We ran TASK on N-on-O substitutional defect near the amorphous HfO2/amorphous In2O3 heterointerface (2.3 Å from interface 1 on the amorphous In2O3 side) (remark: one site in one model; a metastable level in HSE06; the glass itself may hold the carrier; includes a wider rearrangement of the stack; the same calculation in HSE06 missed its lab check) and found that its transition level above valence band of amorphous In2O3 (+4/+3) is 1.37 eV, its transition level above valence band of amorphous In2O3 (+3/+2) is 0.98 eV, its transition level above valence band of amorphous In2O3 (+2/+1) is 1.42 eV, its transition level above valence band of amorphous In2O3 (+1/0) is 1.06 eV and its transition level above valence band of amorphous In2O3 (0/-1) is 1.29 eV.